DFT results

amorphous HfO2 with 6.7 OH per 100 Å² of surface, reaction O-[C5H10F3Si]* + Hf(NMe2)4 → O-Hf(NMe2)3* + [C5H10F3Si]NMe2 (Hf(NMe2)4 = tetrakis(dimethylamido)hafnium) at a full inhibitor layer of (dimethylamino)dimethyl(3,3,3-trifluoropropyl)silane (bound by SiMe2(C2H4CF3)(NMe2) + H* → SiC5H10F3* + C2H7N; 1.7 per nm²), surface cell area 1.19 nm², p = 10 Pa by transition-state theory on rev-vdW-DF2//r2SCAN+rVV10 (remark: not checked against measurements; an unconfirmed saddle; one patch of a glass that a learned potential made; other bonds change too; with estimated vibrations) → log10(k/s⁻¹) from the adsorbed state at 250 °C -6.0
TiN(111), with a full layer of O in the places of the next N, and H on one O in three, carrying the product of O-H* + MoCp2H2 → O-MoH(C5H5)2* + H2, reaction MoH(C5H5)2* + H2 → MoH2(C5H5)* + CpH, surface cell area 0.93 nm², p = 10 Pa by transition-state theory on optB88-vdW//r2SCAN+rVV10 (remark: not checked against measurements; from a constrained structure, not a true saddle; the precursor's own reaction is doubtful; the reference surface relaxed to a lower form; with estimated vibrations) → log10(k/s⁻¹) from the adsorbed state at 250 °C -1.5
clean Ru(0001), reaction Ru(C6H6)(chd) → Ru(chd)* + C6H6* (Ru(C6H6)(chd) = (benzene)(1,3-cyclohexadiene)ruthenium) at a full inhibitor layer of bis(dimethylamino)dimethylsilane (bound by SiMe2(NMe2)2 → SiC6H17N2* + ½ H2; 1.9 per nm²), surface cell area 1.57 nm², p = 10 Pa by transition-state theory on rev-vdW-DF2//r2SCAN+rVV10 (remark: not checked against measurements; from a constrained structure, not a true saddle; the inhibitors move aside, over an unknown barrier; the top may be a constrained point on the way into the layer; with estimated vibrations) → log10(k/s⁻¹) from the adsorbed state at 250 °C -0.9
bare Cu(111), reaction Hf(NMe2)4 → Hf(NMe2)3* + NMe2* (Hf(NMe2)4 = tetrakis(dimethylamido)hafnium) at a full inhibitor layer of butanoic acid (bound by nPrCOOH → C4H7O2* + ½ H2; 6.1 per nm²), less one molecule per cell,, 1.48 nm² cell, gas at 10 Pa by transition-state theory on optB88-vdW//r2SCAN+rVV10 (remark: not checked against measurements; a higher saddle may lie on the way; a surface atom is drawn up, over an unknown barrier; an unconfirmed saddle; the inhibitors move aside, over an unknown barrier; with estimated vibrations) → log10(k/s⁻¹) from the adsorbed state at 250 °C -17.6
clean W(110), reaction [C8H18O3P]H* + HfCl4 → [C8H18O3P]HfCl3* + HCl at a full inhibitor layer of octylphosphonic acid (bound by OctPO3H2 → PC8H18O3* + ½ H2; 5.4 per nm²), surface cell area 1.48 nm², p = 10 Pa by transition-state theory on optB88-vdW//r2SCAN+rVV10 (remark: not checked against measurements; from a constrained structure, not a true saddle; with estimated vibrations) → log10(k/s⁻¹) from the adsorbed state at 250 °C -32.3
amorphous SiO2 with 4.1 OH per 100 Å² of surface, reaction O-H* + Ru(EtCp)2 → O-Ru(EtCp)* + EtCpH (Ru(EtCp)2 = bis(ethylcyclopentadienyl)ruthenium) at a full inhibitor layer of phenylphosphonic acid (bound by PhPO3H2 + OH* → PC6H6O3* + H2O; 3.4 per nm²), surface cell area 1.45 nm², p = 10 Pa by transition-state theory on rev-vdW-DF2//r2SCAN+rVV10 (remark: not checked against measurements; a structure isn't fully relaxed; from a constrained structure, not a true saddle; one patch of a glass that a learned potential made; the slab has a lower form; with estimated vibrations) → log10(k/s⁻¹) from the adsorbed state at 250 °C -86.9
Si0.5Ge0.5(100)-(2×1) slab with one H adsorbed on each atom of the surface dimers, reaction Ge-H* + SiH3Cl → Ge-SiH3* + HCl, surface cell area 1.22 nm², p = 10 Pa by transition-state theory on HSE06-D3(BJ)//r2SCAN+rVV10 (remark: r2SCAN+rVV10 missed its lab check on sticking probabilities; one random arrangement of the alloy; with estimated vibrations) → log10(k/s⁻¹) from the adsorbed state at 250 °C -3.6
Mo(110) with a (2×1) overlayer of 0.5 ML O in threefold hollow sites, reaction Ru(tmm)(CO)3 → RuC6H6O2* + CO* (Ru(tmm)(CO)3 = tricarbonyl(trimethylenemethane)ruthenium), surface cell area 1.12 nm², p = 10 Pa by transition-state theory on rev-vdW-DF2//r2SCAN+rVV10 (remark: this method missed its lab check on sticking probabilities; a lower, reacted state exists; with estimated vibrations) → log10(k/s⁻¹) from the adsorbed state at 250 °C 9.0